Calculated properties

Compound & Symmetry & System & Theory & Remark & Result & expt. \\
\hline
Ti3TaAl8 & Cm & neutral H interstitial, 24-atom cell & PBEsol & - & largest shift of a host atom 0.069 Å & - \\
In2Ga2PSb3 & Cm & - & PBEsol & - & volume 29 Å³/atom & - \\
ScGaAlInO6 & R3 & - & r2SCAN & - & bulk modulus 208 GPa & - \\
trigonal Te & - & (0001) surface, 6.0 Å thick & PBE & - & ionization energy 5.6 eV & Te (P3121): ionisation energy = 4.9 eV (photoemission threshold) \\
TiTaSi4 & C2 & W substituting for Ta (W_Ta), sublattice concentration 1/5 & PBEsol & - & density of states within about 0.4 eV of the Fermi level 0.423 states/eV per atom & - \\
Ge6SnC & Cm & - & PBE+D3 & doubtful: it includes the strain energy of another functional's geometry & formation energy 0.3 eV/atom & - \\
In2GaP3 & Imm2 & (010) surface, 12.1 Å thick & LDA & - & ionization energy 5.2 eV & - \\
SbVS4 & P2/m & sheet, 2 layers & SCAN & doubtful & density of states within about 0.2 eV of the Fermi level 0.301 states/eV per atom & - \\
orthorhombic tridymite (SiO2) & C222_1 & (110) surface, 13.1 Å thick & r2SCAN+rVV10 & - & ionization energy 6.8 eV & SiO2 (amorphous): ionisation energy = 9.4 eV \\
SnPbSi6 & R3m & - & PBE & - & lattice constant a 8.224 Å; lattice constant c 9.960 Å; density 4.222 g/cm³; mean distance to the nearest neighbour 2.467 Å; shortest distance between two atoms 2.420 Å & - \\
GeSc2SeTe3 & Imm2 & (010) surface, 8.7 Å thick & LDA & doubtful: it includes the strain energy of another functional's geometry & surface energy 0.5 J/m2 & - \\
AlB2-type NbB2 & - & neutral N interstitial (N_i), supercell size: 24 atoms, chemical potential limit: Nb-rich & r2SCAN & - & formation energy 4.5 eV & - \\